Simulation summary

[r²SCAN+rVV10] aniline adsorbed on bare α-quartz SiO2(0001), closed by siloxane bridges, molecularly adsorbed at 0.70 per nm²: smallest interatomic distance between non-bonded adsorbate N and surface Si atoms = 3.24 angstrom